DFT results

Compound  Symmetry  Case  Functional  ΔV/V0 at shear strain γ = 21% [%]  ΔV/V0 at shear strain γ = 24.5% [%]  ΔV/V0 at shear strain γ = 28% [%]
PdSi  Pnma  MnP-type structure, axes b < a < c, in shear on (010) along [100], other stresses relaxed  DFT-r2SCAN  3.3  4.0  4.4